First-principles data

ωB97M-V//ωB97X-D3(BJ) run on gas-phase ion-pair formation e⁻ + Mg(NHMe)2 → Mg(NHMe)⁻ + NHMe⁺ (rearranged) + e⁻ (remark: not checked against measurements) finished: thermodynamic energy threshold E_thr at 0 K = 8.05 eV